compound, symmetry, system, functional, remark, result, measured
the gas-phase dissociative ionization e⁻ + iPr-amd → CH3CNCH(CH3)2⁺ + NiPr + 2 e⁻, -, "parent molecule: the neutral radical of the N,N'-diisopropylacetamidinato ligand", PBE0-D3(BJ)//ωB97X-D3(BJ), not checked against measurements, thermochemical threshold E_th(0 K) 8.94 eV, -
AsH3 adsorbed on the fluorinated α-Al2O3(0001) surface with a bridging F density of 15.3 nm⁻², -, "coverage 0.73 per nm², intact", rev-vdW-DF2//r²SCAN+rVV10, not checked against measurements, "electronic adsorption energy ΔE_ads, exothermic negative -0.14 eV", -
"chlorinated monoclinic HfO2(-111), with 2.3 terminal Cl and 6.9 bridging Cl per nm²", -, "recoil ejection of Cl from the surface, kick along the outward normal to the Cl atom, which has 1 Cl-Hf bond to the surface and is outermost, 1.31 nm² cell at 0 K, one trajectory after a recoil of 5.187 eV", r²SCAN molecular dynamics, the fragment may still share charge with the slab where its flight was stopped, magnetisation integrated within the Cl's atomic spheres at t = 9.99 fs 0.00 μ_B; magnetisation integrated within the Cl's atomic spheres at t = 21.66 fs 0.00 μ_B; magnetisation integrated within the Cl's atomic spheres at t = 35.19 fs 0.00 μ_B; magnetisation integrated within the Cl's atomic spheres at t = 48.19 fs 0.00 μ_B; magnetisation integrated within the Cl's atomic spheres at t = 65.8 fs 0.00 μ_B, -
Ga2O3 in the amorphous state, -, "Ga atom (bonded to 4 O; to 5 O without the defect; 3.80 Å from the defect) at interstitial H (charge -1; as H on metal; nearest metals Ga at 1.5 Å, Ga at 2.9 Å, Ga at 2.9 Å, Ga at 3.0 Å and Ga at 3.3 Å)", HSE06 on r²SCAN geometries, such values missed their lab check; a learned potential made the glass; usually not the lowest form at this charge, quadrupole interaction constant C_Q of the ⁷¹Ga nucleus 10.6 MHz, -
reduced-density amorphous InGaZnO4 (ρ = 5.53 g cm⁻³), -, "H atom (neighbours Ga at 1.68 Å (which has 4 O), In at 2.03 Å (5 O); nearest O at 2.43 and 2.51 Å) at an O vacancy holding one H (charge +1; as H on metal; the missing O was bonded to 3 In and 1 Ga; nearest metals Ga at 1.9 Å, In at 2.3 Å, In at 2.4 Å, In at 2.5 Å and In at 3.0 Å)", LAK on r²SCAN geometries, "such values missed their lab check, which had only other elements; a learned potential made the glass", nuclear quadrupole coupling constant C_Q of ²H 0.046 MHz; quadrupolar asymmetry parameter η_Q 0.68, -
"Cl-doped amorphous In-Zn-O (one Cl_O, In:Zn = 5:1)", -, "Fermi level at the conduction band minimum, against ½Cl2 and ½O2", HISS, "a learned potential made the glass; not checked against measurements; the sites that gave a value needn't be typical; some sites trap no further electrons; some of its traps are shallow in r2SCAN, and may ionise in a larger cell", "standard deviation of the formation energy over sites, charge state -1 0.73 eV", -
the gas-phase reaction [Y(nPr)3]2 → 2 Y(nPr)3, -, -, a collision-limit estimate on r²SCAN-D4//PBE0-D3(BJ), not checked against measurements, "log10(k∞,max/s⁻¹) at 200 °C -2.0; log10(k∞,max/s⁻¹) at 300 °C 1.7; log10(k∞,max/s⁻¹) at 400 °C 4.3", -
"(100)-(2×1) Si0.5Ge0.5 with a single H on each dimer atom, after trading 4.9 H per nm² for F", -, "removal of one surface atom as GeF4(g), 1.23 nm² cell", RPBE//r²SCAN+rVV10, "not checked against measurements; a rebuilt layer, which a real surface needn't reach; an upper bound; one random arrangement of the alloy", "energy of removal at the most favourable site found, using surface ligands where any are needed 5.30 eV", -
KIn4, I4/mmm, r2SCAN structure, PBEsol + Boltzmann transport with a constant mean free path, the same calculation in r2SCAN missed its lab check; the mean Hall coefficient's sign depends on the scattering that is assumed; so anisotropic that a polycrystal's value can lie far from the mean, "normal Hall coefficient at 295 K (low field along a, negative for n-type conduction) 2.12 ×10⁻¹⁰ m³/C; R_H (ordinary, B → 0, B ∥ c, T = 295 K, negative if electron-like) 2.66 ×10⁻¹⁰ m³/C; ordinary Hall coefficient R_0 in the weak-field limit at 295 K, averaged over directions (negative for electron-like carriers) 2.30 ×10⁻¹⁰ m³/C", -
CoAl, Pm-3m, "free-standing 1 nm thick (110) film, 5 atomic layers", RPBE on rescaled PBEsol geometries, -, N(E_F) 0.672 states/(eV atom), -
alpha-quartz SiO2, -, "P(O) center, charge +1, spin 1, about C1 symmetry", r²SCAN on HSE06 geometries, such values missed their lab check; the ground state is unsure; not corrected for spin contamination, spin-spin contribution to the zero-field splitting D 9764 MHz; magnitude of the zero-field splitting parameter E (spin-spin contribution only) 232 MHz, -
SiF⁻ + OH channel of dissociative attachment to SiF(OH) in the gas phase, -, -, r²SCAN-D4//ωB97X-D3(BJ), not checked against measurements, thermochemical threshold E_th(0 K) 4.33 eV, -
gaseous RhF(CO)2, -, name: dicarbonylfluororhodium, ωB97X-D3(BJ), -, Hirshfeld charge of the rhodium atom 0.37 e; Hirshfeld charge of the fluorine atom -0.37 e; min. signed Hirshfeld charge on one CO ligand -0.03 e; most positive Hirshfeld fragment charge of any coordinated CO 0.03 e, -
clean (0001) surface of ruthenium, -, "HfCl4 adsorbed on a full inhibitor layer of pyridine (bound by pyridine → pyridine*; 2.5 per nm²), 1.57 nm² cell", rev-vdW-DF2//r²SCAN+rVV10, "not checked against measurements; the inhibitors move aside, over an unknown barrier", "molecular adsorption energy, E(surface + molecule) − E(surface) − E(molecule) -0.96 eV", -
zinc-blende SiC, -, Co(C) center, HSE06, less sure for a partly filled d or f shell; this method missed its lab check, double donor level (2+/+) above E_v 0.75 eV; double donor level (2+/+) below E_c 1.48 eV, -
diamond cubic Si, -, "O(i)-Al(Si) associate, charge 0, spin 1/2, about Cs symmetry, nucleus: Al with 1 O at 1.69 Å and 3 Si at 2.39 to 2.55 Å, part of the defect, 2.55 Å from the atom with the most spin", PBEsol on HSE06 geometries, this charge is never the stable one; probably depends on the cell's size; sensitive to the k-mesh, quadrupole coupling constant C_Q(²⁷Al) 11.6 MHz; spin-up minus spin-down electron count in the atom's Voronoi cell 0.066 electrons, -
an adlayer of SiH3 on Si-terminated tetragonal WSi2(112), -, 1.24 nm² cell, rev-vdW-DF2, -, work function Φ at 2.4 nm⁻² 4.69 eV; Bader net charge per adsorbed species (mean) at 2.4/nm² 0.06 e; work function Φ at 3.2 nm⁻² 4.73 eV; Bader net charge per adsorbed species (mean) at 3.2/nm² 0.06 e; work function Φ at 4.0 nm⁻² 4.78 eV; Bader net charge per adsorbed species (mean) at 4.0/nm² 0.06 e, -
SiHF3* → SiHF2* + F* on W(110), -, -, harmonic transition-state theory on RPBE//rev-vdW-DF2, it probably has a faster way to split; the saddle is mainly another motion than the bond's breaking, "log10 of the reverse rate constant in s⁻¹ at 300 °C, per site at unit coverages -0.4; common logarithm of the reaction probability per molecule striking the surface from the gas at 300 °C -10.5", -
cubic GaAs, "F-43m, No. 216", "in tension along [111], other stresses relaxed", RPBE, not checked against measurements, nominal tensile strain at the stress maximum 14 %, -
Sc-doped wurtzite GaN with Sc on 33.3% of cation sites, -, "stress-free, one quasi-random Ga32Sc16N48 cell, single domain", r²SCAN, not checked against measurements, C11 285 GPa; C12 138 GPa; C13 121 GPa; C33 236 GPa; C44 78 GPa, -
beta-Si3N4, -, Mg(Si) center, r²SCAN, this charge state isn't settled, nearest-neighbor Mg-N distance (charge state 0) 1.92 Å; magnitude of the Mg displacement from its lattice site for defect charge 0 0.07 Å, -
"slab model of the monoclinic ZrO2 (110) surface (P21/c, free-standing, 4 cation layers)", -, bare, one-shot HSE06 on r²SCAN+rVV10 orbitals and geometries, not checked against measurements; the k-mesh can miss a band edge, electron affinity measured from the bulk E_C to the mean of the two surface vacuum levels 1.58 eV, -
scission of surface-bound Mo(CH3)F4 into surface-bound MoF4 and CH3 on Mo(110), -, -, harmonic transition-state theory on r²SCAN+rVV10//rev-vdW-DF2, the same calculation in rev-vdW-DF2 missed its lab check on barriers, "log10 of the forward rate constant in s⁻¹ at 200 °C 6.8; log10 of the forward rate constant in s⁻¹ at 300 °C 8.0; log10 of the forward rate constant in s⁻¹ at 400 °C 8.8; log10 of the reverse rate constant in s⁻¹ at 300 °C, per site at unit coverages -0.6", -
tetragonal Zr2Zn, "I4/mmm, No. 139", -, r²SCAN, the lattice has imaginary phonons at 295 K in one or more functionals, unit-cell parameter a 3.291 Å; unit cell dimension c 11.302 Å, "a = 3.3, c = 11.26 Å (MoSi2 type)"
F at the Σ9 (221)[1-10] symmetric tilt grain boundary in fcc Cu, -, "substituting for Cu, 2.61 solute atoms per nm²", LAK + Landauer transport, the same calculation in r2SCAN missed its lab check on pure metals' clean boundaries, solute contribution to the specific grain boundary resistance 0.271 fΩ m²; RA 0.524 fΩ m²; mean electron reflection probability 37.4 %; area-normalized Landauer conductance 0.7126 ×10¹⁵ S/m², -
gaseous Al(OMe)3⁻, -, "doublet, anion of: trimethoxoaluminium", ωB97X-D3(BJ), the ion is at best metastable, Hirshfeld charge of the aluminum atom 0.22 e; Hirshfeld fragment charge of each methoxido ligand -0.41 e; Hirshfeld spin population on the Al atom 0.75; Hirshfeld spin on each OCH3 ligand 0.08, -
amorphous InGaO_x (In/Ga = 1/1), -, "In atom (neighbours O at 2.12, 2.13, 2.15, 2.22 and 2.26 Å; H at 1.83 Å; nearest metal Ga at 3.06 Å; 1.83 Å from the defect) at interstitial H (charge -1; as H on metal; nearest metals In at 1.8 Å, Ga at 2.3 Å, Ga at 2.9 Å, In at 3.0 Å and Ga at 3.2 Å)", LAK ΔSCF on r²SCAN geometries, "not checked against measurements; a learned potential made the glass; usually not the lowest form at this charge; without the cell's charged background, about 0.2 eV higher per unit of positive charge", In 3d core-level binding energy shift relative to the In average in the defect-free film -0.80 eV, -
4-layer stack of GaSe in AbbA BccB AbbA BccB stacking, -, "sites lettered from the bottom, anions in capitals", rev-vdW-DF2, not checked against measurements, VBM energy with the top-side vacuum level set to zero -5.436 eV; conduction band edge with respect to the vacuum level above the slab -4.415 eV, -
cubic SrPb3, "Pm-3m, No. 221", r2SCAN structure, PBEsol + Boltzmann transport with a constant mean free path, the same calculation in r2SCAN missed its lab check; the lattice has imaginary phonons at 295 K in one or more functionals, "normal Hall coefficient at 295 K (low field, negative for n-type conduction) -24.1 ×10⁻¹⁰ m³/C", -
reaction TiCl4(PH3)(g) + e⁻ → TiCl4⁺(g) + PH3(g) + 2e⁻, -, -, PBE0-D3(BJ)//ωB97X-D3(BJ), not checked against measurements, thermochemical threshold E_th(0 K) 11.39 eV, -
"ZrCl4 adsorbed on GaN(0001), with OH on three in four of the top Ga atoms and H2O on the rest", -, "coverage 0.95 per nm², intact", rev-vdW-DF2//r²SCAN+rVV10, "not checked against measurements; partly dissociated, with a bond stretched by over 18%; the slab has an unscreened polarization field; the surface is metastable, as it has a lower form; at best metastable, as a reacted form is lower in r2SCAN+rVV10", "electronic adsorption energy ΔE_ads, exothermic negative -1.56 eV", -
hexagonal Ti5Si3, "P63/mcm, No. 193", "Ni diffusion via vacancies, on Ti's site, paired with a vacancy of Ti", r²SCAN, a lower electronic state may exist, μ(Ni) at the transition state 0.04 μ_B; relaxation volume at the saddle point -5.1 Å^3; d_min(Ni-Si) at the TS 2.40 Å; d_min(Ni-Ti) at the TS 2.54 Å, -